First-principles data

Crystal	Space group	System	Theory	Average volume per atom [A^3/atom]
GeSi2C3	P63mc	biaxially strained by -1.6% in the (11-20) plane	MACE-MPA-0 (machine-learned potential)	10.9